crystal & case & functional & remark & ΔE_B(Zn 1s, initial state) with respect to the pristine-film Zn average [eV] & initial-state Zn 1s core-level shift (CLS) from the same atom's binding energy in the pristine structure [eV] \\
\hline
a-InGaZnO4 (cooling rate 270 K/ps) & Zn atom (bonded to 4 O; 2.55 Å from the defect) at an O vacancy holding two H (charge +2; as one H on metal and a hydroxyl; the missing O was bonded to 2 In, 1 Ga and 1 Zn; nearest metals Ga at 1.7 Å, Zn at 2.2 Å, In at 2.3 Å, In at 2.3 Å and In at 3.7 Å) & DFT (r2SCAN) & not checked against measurements; a learned potential made the glass; without the cell's charged background, about 0.2 eV higher per unit of positive charge; with the core hole its sign may differ & 0.41 & 0.28 \\